| crystal | symmetry | case | functional | formation energy [eV atom⁻¹] | lab value |
|---|---|---|---|---|---|
| MnScTiO5 | No. 2 | - | r2SCAN+U | -3.07 | - |
| InGaSe | No. 164 | - | r2SCAN+rVV10 | -0.28 | - |
| BiAlO3 | No. 33 | non-spin-polarized | r²SCAN | -2.22 | - |
| manganous ferrite (MnFe2O4) | No. 160 | - | r2SCAN+U+rVV10 | -1.72 | MnFe2O4 (cubic, Fd-3m): formation enthalpy -1228.8 kJ/mol, or -1.8194 eV/atom (298 K) |
| MoSbO4 | No. 33 | - | r2SCAN+rVV10 | -1.85 | - |
| BaIn2ZrSe6 | No. 62 | - | r²SCAN | -1.28 | - |
| Ag4TeO5 | No. 87 | - | r²SCAN | -0.53 | - |
| BaCa2V18O48 | No. 2 | - | r2SCAN+U | -2.42 | - |